Relaxed structures from a DFT study of interstitial O near the interface of GeO2 on Ge(001)

They can include metastable forms and reference structures, such as a clean host or a free molecule. Learned potentials proposed many of the starting structures, and made any amorphous part.

A periodic cell (Ge124H6O64, charge -2), relaxed in r2SCAN:
194
Lattice="11.3532 0 0 0 11.3532 0 0.4811 -0.3806 28.5721" pbc="T T T"
H 4.298 9.26 0.026
O 5.022 4.778 0.087
O 5.745 0.587 0.604
O 3.15 2.827 0.777
O 8.569 8.225 0.758
H 11.116 5.422 0.979
Ge 7.187 1.371 1.318
Ge 2.007 7.435 1.295
Ge 9.743 9.474 1.299
Ge 1.958 1.654 1.406
Ge 4.267 4.013 1.496
Ge 10.168 4.36 1.532
Ge 3.844 9.16 1.464
Ge 7.457 7.111 1.655
Ge 0.176 8.403 2.647
Ge 8.59 11.187 2.633
Ge 0.177 2.747 2.734
Ge 2.938 5.625 2.726
Ge 3.04 11.181 2.666
Ge 5.9 2.791 2.829
Ge 5.728 8.355 2.824
Ge 8.742 5.601 3.025
Ge 4.476 1.247 4.137
Ge 10.068 1.259 4.061
Ge 1.515 9.89 4.115
Ge 1.551 4.191 4.175
Ge 4.401 6.902 4.242
Ge 7.18 9.853 4.151
Ge 7.255 4.17 4.301
Ge 10.218 7.048 4.26
Ge 3.019 2.718 5.514
Ge 2.959 8.423 5.519
Ge 8.71 2.685 5.566
Ge 8.674 8.457 5.551
Ge 0.11 11.256 5.563
Ge 5.849 11.251 5.634
Ge 5.811 5.546 5.69
Ge 0.21 5.583 5.667
Ge 1.568 1.326 6.944
Ge 7.293 1.304 7.022
Ge 4.4 4.095 7.04
Ge 10.105 4.129 6.997
Ge 1.631 7.015 7.03
Ge 7.275 7.02 6.989
Ge 4.392 9.81 6.973
Ge 10.073 9.843 7.017
Ge 2.982 -0.102 8.362
Ge 0.182 2.729 8.408
Ge 5.854 2.7 8.427
Ge 3.012 5.563 8.44
Ge 8.68 5.57 8.379
Ge 0.166 8.406 8.401
Ge 5.832 8.412 8.399
Ge 8.678 -0.107 8.458
Ge 4.402 1.286 9.809
Ge 10.13 1.31 9.845
Ge 1.587 4.14 9.844
Ge 7.272 4.161 9.805
Ge 4.458 6.974 9.844
Ge 10.109 6.969 9.803
Ge 1.597 9.829 9.803
Ge 7.229 9.823 9.843
Ge 0.208 -0.118 11.24
Ge 5.77 -0.136 11.248
Ge 3.019 2.711 11.245
Ge 8.706 2.769 11.218
Ge 11.509 5.552 11.235
Ge 3.032 8.426 11.223
Ge 8.671 8.377 11.197
Ge 5.863 5.536 11.255
Ge 7.196 1.374 12.548
Ge 1.6 6.987 12.589
Ge 7.283 6.959 12.644
Ge 10.106 9.802 12.588
Ge 1.655 1.257 12.682
Ge 4.425 4.139 12.688
Ge 10.121 4.141 12.702
Ge 4.397 9.816 12.749
Ge 8.638 -0.05 13.85
Ge 11.588 2.674 14.049
Ge 3.025 5.619 14.044
Ge 11.559 8.399 13.998
Ge 5.844 2.705 14.117
Ge 8.672 5.564 14.099
Ge 5.812 8.297 14.064
Ge 2.924 11.155 14.24
Ge 7.339 9.795 15.232
Ge 10.097 1.214 15.348
Ge 1.653 4.137 15.435
Ge 10.185 6.954 15.438
Ge 4.48 1.226 15.578
Ge 7.275 4.138 15.552
Ge 4.257 7.094 15.596
Ge 1.609 9.547 15.68
Ge 9.209 8.916 16.512
Ge 10.99 10.697 16.613
Ge 6.073 -0.221 16.767
Ge 8.987 2.861 16.777
Ge 11.36 5.293 16.803
Ge 5.629 5.484 16.79
Ge 3.348 3.036 16.873
O 10.137 4.092 17.289
Ge 2.483 7.751 17.432
O 4.517 4.245 17.472
H 7.017 0.664 17.578
O 3.377 9.223 17.98
H 0.559 5.759 18.135
O 6.369 6.409 18.147
O 8.483 8.66 18.127
O 10.898 0.099 18.252
O 8.54 2.17 18.371
O 2.518 2.501 18.36
Ge 4.89 9.888 18.457
O 2.163 7.155 19.22
O 4.403 0.005 19.33
O 6.768 3.911 19.573
O 10.71 7.443 19.606
O 5.651 8.806 19.641
Ge 6.381 7.227 19.69
Ge 9.218 8.359 19.68
Ge 8.284 3.05 19.844
O 1.083 9.714 19.816
Ge 11.056 10.779 19.841
Ge 2.617 2.962 20.033
Ge 0.97 7.991 20.125
O 9.639 4.078 20.237
O 3.891 4.112 20.318
O 7.968 7.425 20.447
O 9.628 9.909 20.41
O 1.142 3.777 20.471
Ge 5.538 4.451 20.711
O 11.397 0.778 20.878
O 5.615 6.18 20.893
Ge 4.054 0.322 20.983
O 2.822 1.552 21.051
O 8.049 1.962 21.203
Ge 10.993 3.936 21.328
O 5.57 0.793 21.703
O 1.121 7.86 21.868
O 3.562 10.26 21.881
Ge 6.631 2.052 22.226
O 5.956 3.668 22.235
O 10.98 5.444 22.169
Ge 11.216 1.093 22.578
O 10.708 2.761 22.589
O 5.693 8.427 22.641
Ge 11.728 6.765 22.982
O 10.052 -0.019 23.21
Ge 4.438 9.544 23.203
O 1.272 0.96 23.625
O 3.375 2.863 23.581
O 7.639 6.379 23.827
Ge 6.077 7.191 23.843
O 10.349 7.535 23.77
O 7.049 1.644 23.864
H 3.808 3.64 23.954
O 4.621 6.176 24.029
O 1.65 6.284 24.099
O 3.225 8.683 24.131
O 5.03 10.841 24.231
Ge 2.072 2.216 24.54
Ge 3.163 7.013 24.632
O 7.912 10.412 24.634
Ge 6.561 0.175 24.676
Ge 9.164 6.68 24.734
Ge 9.529 -0.253 24.867
O 0.961 3.515 24.884
O 9.992 5.199 25.181
O 6.006 8.257 25.246
O 10.445 9.791 25.558
H 9.556 1.01 25.703
O 2.791 1.48 25.956
Ge 11.245 4.29 26.006
O 8.691 7.606 26.153
O 6.411 0.71 26.339
O 3.106 6.834 26.376
O 1.681 10.163 26.472
Ge 7.046 8.022 26.612
O 10.407 2.985 26.837
O 11.759 7.723 26.93
Ge 11.493 9.445 26.882
Ge 2.629 0.145 27.051
O 0.902 5.103 27.192
O 6.328 6.615 27.349
Ge 1.716 6.655 27.458
O 4.168 10.777 27.47
O 8.125 4.368 27.629
O 6.891 9.482 27.558
Ge 5.906 10.956 27.577
Ge 9.338 3.225 28.222
O 10.788 9.938 28.409
O 1.749 0.68 28.464
O 8.565 1.659 28.506
Ge 6.946 5.395 28.455

A periodic cell (Ge124H6O64), relaxed in HSE06:
194
Lattice="11.3532 0 0 0 11.3532 0 0.4811 -0.3806 28.5721" pbc="T T T"
H 4.334 9.299 0.074
O 5.003 4.855 0.151
O 5.813 0.541 0.584
O 8.584 8.248 0.824
O 3.159 2.834 0.865
H 11.17 5.426 1.035
Ge 7.209 1.357 1.325
Ge 2.029 7.43 1.293
Ge 9.768 9.485 1.337
Ge 1.969 1.657 1.466
Ge 4.279 4.035 1.537
Ge 10.191 4.364 1.535
Ge 3.857 9.17 1.504
Ge 7.455 7.121 1.661
Ge 0.198 8.396 2.668
Ge 3.05 11.181 2.721
Ge 8.605 11.194 2.673
Ge 0.178 2.755 2.771
Ge 5.915 2.783 2.839
Ge 2.941 5.641 2.765
Ge 5.735 8.357 2.866
Ge 8.743 5.597 3.026
Ge 10.073 1.268 4.103
Ge 4.489 1.255 4.169
Ge 1.55 4.202 4.206
Ge 1.524 9.879 4.159
Ge 7.185 9.86 4.183
Ge 7.263 4.168 4.318
Ge 4.398 6.913 4.287
Ge 10.217 7.045 4.271
Ge 3.023 2.727 5.537
Ge 8.712 2.694 5.608
Ge 2.964 8.428 5.588
Ge 8.678 8.456 5.571
Ge 0.118 11.259 5.597
Ge 5.818 5.546 5.714
Ge 0.2 5.587 5.694
Ge 5.854 11.257 5.669
Ge 1.576 1.338 6.976
Ge 10.104 4.141 7.04
Ge 7.275 7.026 7.017
Ge 4.403 9.824 7.027
Ge 10.071 9.846 7.037
Ge 7.29 1.312 7.062
Ge 4.399 4.102 7.064
Ge 1.609 7.01 7.077
Ge 2.984 -0.086 8.406
Ge 0.188 2.739 8.446
Ge 8.673 5.584 8.42
Ge 0.144 8.418 8.444
Ge 5.845 8.42 8.447
Ge 8.688 -0.103 8.483
Ge 5.85 2.716 8.462
Ge 3.014 5.566 8.476
Ge 7.261 4.175 9.842
Ge 1.587 9.838 9.829
Ge 4.404 1.306 9.854
Ge 10.131 1.314 9.871
Ge 1.585 4.155 9.895
Ge 4.447 6.987 9.876
Ge 10.077 6.991 9.86
Ge 7.253 9.837 9.889
Ge 8.703 2.77 11.229
Ge 3.012 8.435 11.249
Ge 0.2 -0.121 11.274
Ge 5.805 -0.104 11.277
Ge 3.023 2.731 11.301
Ge 5.843 5.552 11.291
Ge 11.506 5.594 11.278
Ge 8.665 8.4 11.3
Ge 7.224 1.392 12.601
Ge 1.633 1.264 12.706
Ge 4.426 4.159 12.743
Ge 10.108 4.154 12.687
Ge 1.587 7.032 12.663
Ge 7.23 6.974 12.714
Ge 4.403 9.832 12.721
Ge 10.141 9.81 12.685
Ge 8.652 -0.052 13.916
Ge 11.572 2.715 14.046
Ge 2.968 5.613 14.094
Ge 8.672 5.562 14.096
Ge 5.762 8.366 14.13
Ge 3.047 -0.106 14.212
Ge 5.863 2.733 14.153
Ge 11.585 8.425 14.157
Ge 10.049 1.327 15.35
Ge 7.262 9.881 15.305
Ge 1.619 4.121 15.486
Ge 10.172 6.901 15.478
Ge 4.522 1.269 15.638
Ge 7.249 4.201 15.57
Ge 4.262 7.037 15.633
Ge 1.644 9.832 15.683
Ge 8.928 8.67 16.548
Ge 8.923 2.918 16.791
Ge 11.219 11.117 16.757
Ge 5.992 -0.224 16.92
Ge 3.324 3.025 16.896
Ge 11.336 5.264 16.872
Ge 5.625 5.478 16.905
O 10.239 9.697 17.146
O 10.086 4.11 17.325
Ge 2.931 8.413 17.287
O 4.502 4.223 17.459
H 6.902 0.621 17.81
O 8.182 8.427 18.129
H 0.565 5.692 18.196
O 8.462 2.152 18.322
O 6.294 6.356 18.282
O 11.235 0.51 18.361
O 2.557 2.478 18.387
Ge 4.675 9.716 18.417
O 2.027 7.442 18.535
O 3.951 11.078 19.277
O 10.612 7.49 19.41
O 6.772 3.89 19.585
Ge 9.145 8.441 19.591
O 5.464 8.72 19.648
O 1.07 9.724 19.624
Ge 8.266 2.998 19.831
Ge 6.379 7.242 19.792
Ge 0.903 8.004 19.773
Ge 11.125 10.877 19.794
Ge 2.649 2.986 20.051
O 9.669 3.954 20.18
O 9.621 10.033 20.151
O 3.892 4.188 20.258
O 1.155 3.764 20.459
O 7.938 7.607 20.538
Ge 5.542 4.42 20.727
Ge 3.983 0.239 20.93
O 11.576 0.633 21.026
O 5.716 6.132 20.996
O 2.922 1.603 21.068
O 8.046 1.893 21.158
Ge 10.994 3.865 21.306
O 5.614 0.683 21.352
O 1.214 7.584 21.441
O 3.5 10.26 21.929
Ge 6.584 1.905 22.114
O 10.918 5.383 22.11
O 5.884 3.505 22.175
O 10.726 2.702 22.566
O 5.658 8.419 22.587
Ge 11.266 1.053 22.674
Ge 0.413 6.733 22.753
Ge 4.417 9.511 23.201
O 10.084 -0.043 23.276
O 3.398 2.864 23.649
O 10.424 7.54 23.583
O 1.295 0.986 23.737
O 6.986 1.529 23.749
O 7.683 6.411 23.694
Ge 6.096 7.165 23.75
O 1.695 6.292 23.857
H 3.911 3.577 24.04
O 4.647 6.148 23.953
O 3.229 8.638 24.13
O 5.042 10.822 24.168
Ge 3.171 6.947 24.543
Ge 2.098 2.254 24.624
Ge 9.218 6.718 24.58
O 7.924 10.374 24.642
Ge 6.566 0.115 24.663
Ge 9.528 -0.285 24.916
O 0.983 3.557 24.911
O 10.025 5.257 25.111
O 6.017 8.207 25.164
O 10.454 9.783 25.62
H 9.511 0.98 25.749
Ge 11.217 4.323 25.984
O 8.711 7.623 26
O 2.796 1.553 26.061
O 6.414 0.678 26.309
O 3.058 6.692 26.27
Ge 7.079 8.005 26.512
O 1.682 10.239 26.487
O 10.363 3.024 26.799
Ge 11.533 9.474 26.923
O 0.479 7.767 26.969
Ge 2.655 0.178 27.101
O 0.818 5.133 27.214
O 6.399 6.606 27.289
Ge 1.732 6.628 27.432
O 6.876 9.444 27.48
O 4.191 10.793 27.486
Ge 5.931 10.933 27.562
O 8.103 4.337 27.694
Ge 9.355 3.225 28.225
Ge 6.945 5.42 28.449
O 1.787 0.663 28.535
O 10.833 9.936 28.46
O 8.624 1.655 28.557

A periodic cell (Ge124H6O64, charge -2), relaxed in HSE06:
194
Lattice="11.3532 0 0 0 11.3532 0 0.4811 -0.3806 28.5721" pbc="T T T"
H 4.276 9.302 0.047
O 5.024 4.79 0.127
O 5.757 0.591 0.575
O 3.145 2.828 0.825
O 8.572 8.238 0.801
H 11.137 5.429 1.005
Ge 7.176 1.365 1.327
Ge 2.003 7.436 1.315
Ge 9.746 9.483 1.326
Ge 1.955 1.654 1.436
Ge 4.264 4.016 1.522
Ge 10.176 4.369 1.546
Ge 3.838 9.17 1.489
Ge 7.457 7.117 1.67
Ge 2.935 5.631 2.744
Ge 0.176 8.407 2.669
Ge 3.038 11.184 2.699
Ge 8.584 11.193 2.651
Ge 0.175 2.75 2.753
Ge 5.896 2.786 2.843
Ge 5.728 8.36 2.841
Ge 8.742 5.604 3.038
Ge 10.066 1.262 4.074
Ge 1.515 9.888 4.139
Ge 4.478 1.248 4.159
Ge 1.551 4.194 4.189
Ge 7.179 9.856 4.167
Ge 7.256 4.169 4.31
Ge 4.4 6.904 4.254
Ge 10.219 7.051 4.275
Ge 3.022 2.725 5.525
Ge 2.967 8.425 5.537
Ge 8.715 2.69 5.579
Ge 8.678 8.462 5.563
Ge 0.109 11.261 5.578
Ge 5.815 5.55 5.698
Ge 0.213 5.587 5.679
Ge 5.854 11.254 5.652
Ge 1.574 1.33 6.951
Ge 7.299 1.31 7.034
Ge 4.404 4.102 7.048
Ge 10.113 4.131 7.006
Ge 1.633 7.018 7.041
Ge 7.281 7.022 6.994
Ge 4.405 9.803 6.987
Ge 10.075 9.848 7.03
Ge 2.987 -0.109 8.358
Ge 0.194 2.734 8.417
Ge 5.863 2.71 8.434
Ge 3.025 5.575 8.449
Ge 8.688 5.576 8.381
Ge 0.172 8.414 8.413
Ge 5.856 8.418 8.416
Ge 8.688 -0.096 8.47
Ge 4.411 1.274 9.79
Ge 1.596 4.154 9.849
Ge 7.285 4.17 9.808
Ge 10.11 6.976 9.807
Ge 1.604 9.837 9.812
Ge 10.143 1.318 9.855
Ge 4.472 6.986 9.851
Ge 7.253 9.834 9.866
Ge 3.033 2.699 11.213
Ge 8.722 2.781 11.219
Ge 11.516 5.571 11.238
Ge 3.05 8.441 11.226
Ge 8.709 8.396 11.227
Ge 0.217 -0.112 11.253
Ge 5.782 -0.121 11.252
Ge 5.883 5.549 11.255
Ge 7.23 1.372 12.548
Ge 4.461 4.091 12.637
Ge 1.628 6.991 12.584
Ge 7.295 6.985 12.647
Ge 10.163 9.798 12.643
Ge 1.664 1.277 12.674
Ge 10.133 4.156 12.701
Ge 4.408 9.837 12.752
Ge 8.648 -0.06 13.866
Ge 0.238 2.684 14.047
Ge 3.059 5.563 13.954
Ge 5.891 2.722 14.11
Ge 8.698 5.6 14.091
Ge 5.814 8.315 14.07
Ge 0.318 8.429 14.063
Ge 2.938 -0.156 14.237
Ge 10.074 1.253 15.347
Ge 7.325 9.818 15.272
Ge 1.666 4.16 15.402
Ge 10.221 6.992 15.423
Ge 7.258 4.224 15.543
Ge 4.164 7.114 15.483
Ge 4.503 1.265 15.565
Ge 1.691 9.63 15.781
Ge 9.234 8.943 16.504
Ge 10.995 10.748 16.614
Ge 8.969 2.93 16.746
Ge 6.057 -0.18 16.813
Ge 3.364 3.076 16.836
Ge 11.381 5.322 16.78
Ge 5.583 5.584 16.766
O 10.165 4.112 17.241
O 4.52 4.292 17.422
Ge 2.455 7.664 17.469
H 7.005 0.719 17.607
O 3.95 8.572 17.9
H 0.579 5.758 18.124
O 6.356 6.45 18.137
O 8.56 8.629 18.122
O 10.879 0.093 18.275
O 8.522 2.232 18.331
O 2.576 2.491 18.323
Ge 4.976 9.806 18.489
O 2.183 7.125 19.277
O 4.055 11.085 19.297
O 6.76 3.946 19.555
O 10.726 7.375 19.631
Ge 6.413 7.246 19.687
Ge 9.248 8.304 19.681
O 5.906 8.915 19.707
O 1.082 9.644 19.724
Ge 8.267 3.081 19.816
Ge 11.078 10.731 19.834
Ge 2.62 2.973 19.986
Ge 0.965 7.947 20.14
O 9.626 4.082 20.24
O 3.862 4.153 20.264
O 1.112 3.729 20.394
O 8.016 7.338 20.422
O 9.675 9.842 20.419
Ge 5.508 4.473 20.667
Ge 3.983 0.263 20.929
O 11.49 0.669 20.911
O 5.605 6.196 20.861
O 2.861 1.584 21.019
O 8.02 1.977 21.151
Ge 10.999 3.917 21.295
O 5.576 0.762 21.436
O 1.077 7.878 21.885
O 3.514 10.278 21.941
Ge 6.568 2.008 22.116
O 5.884 3.616 22.156
O 11.049 5.398 22.172
O 10.727 2.718 22.528
Ge 11.26 1.065 22.578
O 5.641 8.399 22.653
Ge 11.71 6.757 22.984
O 10.107 -0.038 23.235
Ge 4.408 9.528 23.22
O 1.299 0.988 23.64
O 3.373 2.896 23.627
O 6.959 1.614 23.76
O 7.599 6.356 23.831
Ge 6.042 7.167 23.844
O 10.309 7.488 23.757
H 3.817 3.666 23.994
O 4.588 6.162 24.047
O 1.625 6.304 24.11
O 3.222 8.672 24.175
O 5.043 10.836 24.189
Ge 6.56 0.174 24.644
Ge 2.07 2.242 24.568
O 7.919 10.435 24.605
Ge 9.125 6.65 24.727
Ge 3.14 7.001 24.654
Ge 9.537 -0.259 24.869
O 0.936 3.517 24.906
O 9.958 5.186 25.2
O 5.99 8.232 25.24
O 10.409 9.789 25.615
H 9.554 1.012 25.695
O 2.766 1.52 25.997
Ge 11.219 4.291 26.019
O 8.654 7.583 26.135
O 6.412 0.704 26.305
O 3.082 6.803 26.391
O 1.649 10.221 26.471
Ge 7.023 8.013 26.606
O 10.392 2.992 26.857
Ge 11.493 9.468 26.911
O 11.786 7.758 26.976
Ge 2.626 0.168 27.065
O 0.855 5.124 27.202
O 6.323 6.621 27.374
O 4.17 10.797 27.442
Ge 1.705 6.649 27.481
O 6.862 9.482 27.526
Ge 5.904 10.967 27.553
O 8.115 4.363 27.673
Ge 9.336 3.228 28.245
O 10.807 9.943 28.447
O 1.77 0.671 28.496
Ge 6.939 5.401 28.473
O 8.58 1.667 28.55

A periodic cell (Ge124H6O64, charge +1, net moment 1 μB), relaxed in HSE06:
194
Lattice="11.3532 0 0 0 11.3532 0 0.4811 -0.3806 28.5721" pbc="T T T"
O 5.004 4.852 0.147
H 4.338 9.291 0.062
O 5.814 0.535 0.587
O 8.585 8.247 0.824
O 3.159 2.832 0.866
H 11.167 5.432 1.031
Ge 7.209 1.355 1.315
Ge 2.027 7.424 1.278
Ge 9.77 9.484 1.325
Ge 1.966 1.654 1.456
Ge 4.279 4.033 1.529
Ge 10.188 4.364 1.519
Ge 3.856 9.162 1.49
Ge 7.455 7.115 1.647
Ge 0.201 8.393 2.661
Ge 3.053 11.175 2.711
Ge 8.607 11.194 2.668
Ge 0.174 2.756 2.761
Ge 5.916 2.78 2.835
Ge 2.939 5.643 2.759
Ge 5.736 8.355 2.856
Ge 8.743 5.594 3.017
Ge 10.075 1.268 4.093
Ge 1.526 9.878 4.147
Ge 4.489 1.251 4.155
Ge 1.548 4.2 4.192
Ge 7.185 9.859 4.168
Ge 7.265 4.167 4.309
Ge 4.4 6.912 4.277
Ge 10.217 7.042 4.257
Ge 3.023 2.726 5.531
Ge 8.714 2.693 5.605
Ge 2.964 8.427 5.583
Ge 8.677 8.454 5.566
Ge 0.12 11.258 5.592
Ge 5.819 5.546 5.709
Ge 0.201 5.588 5.689
Ge 5.854 11.254 5.665
Ge 1.577 1.336 6.967
Ge 10.107 4.141 7.031
Ge 7.276 7.024 7.008
Ge 4.404 9.822 7.017
Ge 10.071 9.845 7.026
Ge 7.29 1.31 7.051
Ge 4.399 4.102 7.054
Ge 1.609 7.009 7.068
Ge 2.985 -0.087 8.406
Ge 0.189 2.737 8.446
Ge 8.675 5.584 8.421
Ge 0.144 8.42 8.443
Ge 5.846 8.419 8.447
Ge 8.688 -0.105 8.483
Ge 5.849 2.716 8.46
Ge 3.015 5.565 8.475
Ge 4.405 1.306 9.848
Ge 7.26 4.175 9.835
Ge 1.586 9.838 9.823
Ge 10.131 1.312 9.865
Ge 1.587 4.153 9.889
Ge 4.446 6.987 9.87
Ge 10.08 6.993 9.854
Ge 7.254 9.835 9.883
Ge 8.701 2.769 11.233
Ge 0.2 -0.121 11.28
Ge 5.806 -0.104 11.282
Ge 3.024 2.73 11.307
Ge 5.845 5.553 11.295
Ge 11.509 5.594 11.281
Ge 3.011 8.435 11.254
Ge 8.667 8.4 11.307
Ge 7.225 1.389 12.601
Ge 1.636 1.261 12.706
Ge 4.429 4.158 12.742
Ge 10.108 4.156 12.681
Ge 1.589 7.031 12.663
Ge 7.229 6.976 12.714
Ge 4.401 9.835 12.718
Ge 10.145 9.807 12.685
Ge 8.653 -0.056 13.931
Ge 11.572 2.719 14.052
Ge 2.972 5.611 14.107
Ge 8.674 5.563 14.105
Ge 5.758 8.367 14.137
Ge 3.047 -0.106 14.225
Ge 5.865 2.731 14.164
Ge 11.588 8.422 14.169
Ge 10.052 1.331 15.349
Ge 7.252 9.882 15.31
Ge 1.617 4.124 15.489
Ge 10.173 6.9 15.484
Ge 4.526 1.267 15.643
Ge 7.251 4.201 15.571
Ge 4.26 7.044 15.638
Ge 1.647 9.827 15.688
Ge 8.921 8.67 16.558
Ge 8.923 2.915 16.807
Ge 11.221 11.122 16.768
Ge 5.992 -0.224 16.938
Ge 3.321 3.026 16.911
Ge 11.337 5.266 16.891
Ge 5.629 5.483 16.921
O 10.233 9.704 17.127
O 10.089 4.107 17.324
Ge 2.931 8.415 17.308
O 4.498 4.23 17.453
H 6.911 0.627 17.812
O 8.183 8.431 18.138
H 0.572 5.683 18.215
O 8.452 2.153 18.33
O 6.289 6.368 18.289
O 11.229 0.51 18.368
O 2.554 2.479 18.394
Ge 4.675 9.722 18.44
O 2.022 7.439 18.538
O 3.949 11.087 19.284
O 10.612 7.49 19.404
O 6.777 3.901 19.591
Ge 9.146 8.438 19.603
O 1.067 9.723 19.612
O 5.465 8.724 19.661
Ge 8.266 3.001 19.845
Ge 6.376 7.242 19.81
Ge 0.9 8.004 19.783
Ge 11.126 10.878 19.806
Ge 2.648 2.989 20.062
O 9.678 3.95 20.173
O 3.9 4.184 20.25
O 9.621 10.033 20.154
O 1.157 3.776 20.458
O 7.939 7.601 20.545
Ge 5.543 4.418 20.737
Ge 3.98 0.244 20.942
O 11.581 0.634 21.032
O 5.709 6.131 21.005
O 2.914 1.604 21.075
O 8.046 1.895 21.166
O 5.613 0.691 21.349
Ge 10.996 3.869 21.31
O 1.211 7.592 21.448
O 3.5 10.258 21.929
Ge 6.584 1.905 22.124
O 10.913 5.392 22.102
O 5.885 3.506 22.184
O 10.729 2.706 22.567
O 5.656 8.416 22.585
Ge 11.265 1.055 22.68
Ge 0.41 6.734 22.759
Ge 4.415 9.508 23.203
O 10.079 -0.04 23.274
O 3.406 2.855 23.648
O 10.421 7.543 23.587
O 1.294 0.983 23.741
O 7.682 6.41 23.695
O 6.987 1.526 23.756
Ge 6.095 7.163 23.751
O 1.692 6.289 23.859
H 3.926 3.561 24.042
O 4.647 6.145 23.954
O 3.227 8.635 24.129
O 5.039 10.822 24.167
Ge 3.171 6.944 24.54
Ge 2.104 2.251 24.623
Ge 9.216 6.716 24.581
O 7.922 10.369 24.646
Ge 6.564 0.11 24.665
Ge 9.525 -0.287 24.915
O 0.993 3.559 24.906
O 10.027 5.255 25.106
O 6.015 8.21 25.163
O 10.454 9.779 25.614
H 9.514 0.979 25.746
Ge 11.22 4.32 25.974
O 8.71 7.617 26.005
O 2.799 1.55 26.062
O 6.409 0.673 26.312
O 3.056 6.693 26.269
Ge 7.077 8.006 26.509
O 1.686 10.23 26.487
O 10.367 3.019 26.789
Ge 11.532 9.472 26.916
O 0.47 7.764 26.981
Ge 2.655 0.173 27.096
O 0.814 5.127 27.213
O 6.391 6.608 27.287
Ge 1.726 6.622 27.42
O 6.872 9.438 27.486
O 4.188 10.792 27.502
Ge 5.928 10.927 27.561
O 8.101 4.333 27.682
Ge 9.354 3.221 28.207
Ge 6.944 5.417 28.433
O 1.783 0.66 28.53
O 10.833 9.938 28.455
O 8.624 1.652 28.552
